Computed values

HSE06 hybrid DFT gives NaCuI$_{6}$ [P-1] (same cell size and shape as NaAuI$_{6}$) a Debye temperature from elastic constants of 72.79 K.